According to DFT-r2SCAN, a vacancy on the Ga site near the interface of SiO2 on both polar surfaces of Al0.25Ga0.75N (5.8 Å into the Al0.25Ga0.75N from interface 1, the metal face, (0001), of Al0.25Ga0.75N against SiO2, at a site bonded to 4 N) (remark: one site in one model; a metastable level in HSE06; the defect moves or rebonds away from this site; includes a wider rearrangement of the stack; not converged with the cell's size; an unsure charge correction; a broken-symmetry spin state; the same calculation in HSE06 missed its lab check) has a +3/+1 trap level above the Al0.25Ga0.75N valence band edge of 0.25 eV.